RPA@PBEsol//r²SCAN+rVV10 run on hydroxylated (0001) surface of α-quartz SiO2, initially with 9.7 geminal silanol groups nm⁻², after adsorbing 5.6 HF nm⁻², reaction HF(g) → HF(surface, split or whole), 1.44 nm² cell (remark: not checked against measurements) finished: mean reaction energy (from zero up to this coverage) = -0.59 eV